1. interstitial H atom close to the interface between SiO2 and Si(001) (model no. 3), amorphous SiO2 layer, 5.6 Å away from interface 1, bonded to 1 oxygen when the charge is +1 and to 1 silicon when it is -1: DFT (r2SCAN) (remark: one site in one model; a metastable level in HSE06; a lower state of another sort isn't counted; its depth differs with its charge; the same calculation in HSE06 missed its lab check) Fermi energy relative to the Si VBM at which charge states 0 and -1 are equally stable 0.05 eV